First-principles data

Al on Hf's site in HfZrO4 in Pc (polar orthorhombic phase, Hf and Zr in alternate (001) planes, charge +1, spin 1, about C1 symmetry, nucleus: Zr with 7 O at 2.04 to 2.29 Å, 3.8 Å from the atom with the most spin) was studied in r2SCAN on HSE06 geometries (remark: a lower, rearranged state exists; the isotropic part is numerically unsure by about 3 MHz; the isotropic part lacks core polarization; in a test radical the isotropic part was over 25% off the all-electron value), where its ⁹¹Zr isotropic hyperfine coupling constant equals 3.55 MHz.
Within PBEsol on HSE06 geometries, a vacancy of Zr in monoclinic ZrO2 in P21/c (charge -1, spin 1/2, about C1 symmetry, nucleus: Zr with 7 O at 1.92 to 2.75 Å, 2.75 Å from the atom with the most spin) (remark: the state is in doubt; the isotropic part is numerically unsure by about 3 MHz; the isotropic part lacks core polarization) is found to have a ⁹¹Zr isotropic hyperfine coupling constant of 2.72 MHz.
Within DD-PBE0 on HSE06 geometries, the V_O defect in ZrSiO4 in I4_1/amd, no. 141 (charge -1, spin 1/2, about Cs symmetry, nucleus: Zr with 7 O at 2.11 to 2.29 Å, 3.56 Å from the atom with the most spin) (remark: hardly checked against measurements for such a metal; much of the isotropic part may be the PAW potential's error; the isotropic part is numerically unsure by about 3 MHz; the orbital term is left out, and may be large; the isotropic part lacks core polarization) is found to have a ⁹¹Zr isotropic hyperfine coupling constant of 5.12 MHz.